Simulation summary

tetragonal B2NP (space group P-4m2), pressure: 2 GPa
functional: LDA (VWN)
calculated smallest valence-to-conduction band gap at the same k-point: 0.459 eV

rhombohedral HgGa4P4Te (space group R3m), -2.4% (0001) biaxial strain
functional: HSE06
remark: doubtful
calculated smallest valence-to-conduction band gap at the same k-point: 0.331 eV

trigonal AlSiCN (space group P3m1), +1.5% (11-20) biaxial strain
functional: HSE12s
calculated smallest valence-to-conduction band gap at the same k-point: 5.119 eV

orthorhombic CsPbI3 (space group Cmcm)
functional: r2SCAN
calculated smallest valence-to-conduction band gap at the same k-point: 2.807 eV

rhombohedral ZrS2 (space group R-3m)
functional: rVV10
calculated smallest valence-to-conduction band gap at the same k-point: 1.408 eV

ZnIn2Te4 (space group I-4), on the lattice of CdIn2Te4
functional: HSE06
calculated smallest valence-to-conduction band gap at the same k-point: 1.639 eV
expt.: unstrained ZnIn2Te4 (I-4): smallest direct gap = 1.87 eV (reflectivity)

trigonal ZnCd2STe2 (space group P3m1)
functional: N12
remark: doubtful: the gap is so narrow that the bands may be crossed or inverted
calculated smallest valence-to-conduction band gap at the same k-point: 0.103 eV

monoclinic BaTaNbO6 (space group Cm), uniaxial ε_[001] = +1.5%, ε⊥ = 0
functional: RS-DDH
calculated smallest valence-to-conduction band gap at the same k-point: 6.194 eV

InTaO4 (space group Cmmm), -1% uniaxial strain along [100]
functional: HSE06
calculated smallest valence-to-conduction band gap at the same k-point: 4.132 eV

rhombohedral HfSnPtSe6 (space group R3)
functional: TASK
calculated smallest valence-to-conduction band gap at the same k-point: 1.743 eV

AgCNS (space group R3m)
functional: HSE06
calculated smallest valence-to-conduction band gap at the same k-point: 3.802 eV

trigonal HfZrSnSe6 (space group P312), -1% (0001) biaxial strain
functional: HSE06+D3(BJ)
calculated smallest valence-to-conduction band gap at the same k-point: 0.656 eV
average in-plane normal stress (+ tensile, − compressive): -1.514 GPa
E(ε) − E(0): 2.427 meV atom⁻¹

monoclinic MgPb2SnTe4 (space group C2/m), pressure: 3 GPa
functional: HSE06
calculated smallest valence-to-conduction band gap at the same k-point: 0.921 eV

hexagonal GeSi3 (space group P-6m2)
functional: HSE06
calculated smallest valence-to-conduction band gap at the same k-point: 1.435 eV

tetragonal AlBAs2 (space group P-4m2)
functional: WC
calculated smallest valence-to-conduction band gap at the same k-point: 0.417 eV

Ba5P4 (space group Cmce), -1.5% biaxial strain in the (001) plane
functional: HSE06
calculated smallest valence-to-conduction band gap at the same k-point: 1.779 eV

rhombohedral AsAt3 (space group R-3), pressure: 3 GPa
functional: LDA
calculated smallest valence-to-conduction band gap at the same k-point: 1.320 eV

tetragonal Zr2Rh2AsP (space group P-4m2)
functional: optB88-vdW
calculated smallest valence-to-conduction band gap at the same k-point: 1.418 eV

orthorhombic InGa2AlAs4 (space group Amm2), uniaxial [100] strain of -3%
functional: HSE06
calculated smallest valence-to-conduction band gap at the same k-point: 1.028 eV
E(ε) − E(0): 7.711 meV atom⁻¹
uniaxial stress (+ tensile, − compressive): -3.438 GPa

NaCl-type MgSe, uniaxial ε_[111] = -4.5%, ε⊥ = 0
functional: PBEsol
calculated smallest valence-to-conduction band gap at the same k-point: 2.494 eV
expt.: unstrained MgSe (zinc blende, F-43m): band gap = 4.05 eV (300 K)

tetragonal Cs2Li4Br5Cl (space group I-42m), strained +3.6% in shear between [100] and [001]
functional: CAM-B3LYP
calculated smallest valence-to-conduction band gap at the same k-point: 8.838 eV

HfSi5C6 (space group R3), +3% biaxial strain in the (0001) plane
functional: HSE06
calculated smallest valence-to-conduction band gap at the same k-point: 3.064 eV

hexagonal LaInO3 (space group P63/mmc), uniaxial [11-20] strain of -1%
functional: LDA
calculated smallest valence-to-conduction band gap at the same k-point: 2.577 eV

wurtzite SiGe, strained +2.4% in shear between [11-20] and [0001]
functional: RS-DDH
calculated smallest valence-to-conduction band gap at the same k-point: 0.881 eV